Formula & Functional & Result \\
\hline
cubic ZnS(110) covered by cubic HfN(100) & r²SCAN+rVV10 & shortest nearest-neighbour distance across the interface 2.52 Å; interfacial dipole energy -2.43 eV \\
fluorite-type HgF2(111) covered by body-centered tetragonal In(101) & r²SCAN+rVV10 & shortest nearest-neighbour distance across the interface 2.18 Å; interfacial dipole energy -2.06 eV \\
cubic C(110) covered by trigonal MgCl2(0001) & r²SCAN+rVV10 & shortest nearest-neighbour distance across the interface 3.34 Å \\
Pnma HfSi(110) on P63mc AlN(10-10), fit 2 & r²SCAN+rVV10 & shortest nearest-neighbour distance across the interface 1.89 Å; interfacial dipole energy -0.127 eV \\
cubic ZnGa2O4(100) covered by tetragonal HfO2(001) & r²SCAN+rVV10 & shortest nearest-neighbour distance across the interface 1.81 Å \\
cubic C(111) covered by hexagonal WC(11-20), coincidence cell 2 & r²SCAN+rVV10 & shortest nearest-neighbour distance across the interface 1.62 Å \\
Fm-3m Pt(100) on Fm-3m BaTe(100) & r²SCAN+rVV10 & shortest nearest-neighbour distance across the interface 2.62 Å; interfacial dipole energy 2.79 eV \\
I4/mmm In(101) on Pnma SrHfO3(001) & r²SCAN+rVV10 & shortest nearest-neighbour distance across the interface 2.24 Å; interfacial dipole energy 0.768 eV \\
cubic ZnS(110) covered by monoclinic NbSb2(20-1) & r²SCAN+rVV10 & shortest nearest-neighbour distance across the interface 2.63 Å; interfacial dipole energy -0.309 eV \\
wurtzite-stannite Cu2ZnSiS4(010) covered by fcc Cu(110) & r²SCAN+rVV10 & shortest nearest-neighbour distance across the interface 2.23 Å; interfacial dipole energy -0.292 eV \\
tetragonal BaWO4(001) covered by face-centered cubic Ag(100) & r²SCAN+rVV10 & shortest nearest-neighbour distance across the interface 2.51 Å; interfacial dipole energy 0.757 eV \\
orthorhombic AlGaN2(100) [wurtzite (11-20)] covered by tetragonal CoPt(001) & r²SCAN+rVV10 & shortest nearest-neighbour distance across the interface 2.10 Å; interfacial dipole energy 0.0296 eV \\
cubic Ge(111) covered by body-centered tetragonal In(101), coincidence cell 3 & r²SCAN+rVV10 & shortest nearest-neighbour distance across the interface 2.75 Å; interfacial dipole energy -1.01 eV \\
cubic ZnS(111)A covered by rhombohedral PdCoO2(0001) & r²SCAN+rVV10 & shortest nearest-neighbour distance across the interface 2.39 Å; interfacial dipole energy 0.863 eV \\
cubic ScF3(100) covered by hexagonal TaSi2(0001), coincidence cell 2 & r²SCAN+rVV10 & shortest nearest-neighbour distance across the interface 2.06 Å; interfacial dipole energy -0.298 eV \\
monoclinic HfO2(11-1) covered by α-Ta(100) & r²SCAN+rVV10 & shortest nearest-neighbour distance across the interface 2.14 Å; interfacial dipole energy 0.293 eV \\
cubic Si(111) covered by rhombohedral InF3(0001) & r²SCAN+rVV10 & shortest nearest-neighbour distance across the interface 1.61 Å \\
trigonal MgO2H2(0001) covered by face-centered cubic Ag(111) & r²SCAN+rVV10 & shortest nearest-neighbour distance across the interface 2.38 Å; interfacial dipole energy 0.921 eV \\
cubic CaF2(111) covered by α-W(111) & r²SCAN+rVV10 & shortest nearest-neighbour distance across the interface 2.18 Å; interfacial dipole energy 0.793 eV \\
orthorhombic Ag3PS4(100) covered by bcc Cr(100) & r²SCAN+rVV10 & shortest nearest-neighbour distance across the interface 2.26 Å; interfacial dipole energy -1.25 eV \\
I4/mmm Pt2Si(100) on I4/mmm Ba2PbO4(001) & r²SCAN+rVV10 & shortest nearest-neighbour distance across the interface 1.63 Å; interfacial dipole energy 2.96 eV \\
trigonal SiO2(10-10) covered by trigonal AlPO4(0001), coincidence cell 2 & r²SCAN+rVV10 & shortest nearest-neighbour distance across the interface 1.67 Å \\
I4/mmm In(001) on Fd-3m C(100), fit 4 & r²SCAN+rVV10 & shortest nearest-neighbour distance across the interface 2.21 Å \\
rhombohedral Fe2O3(0001) covered by α-Al(111) & r²SCAN+rVV10 & shortest nearest-neighbour distance across the interface 1.78 Å; interfacial dipole energy 0.597 eV \\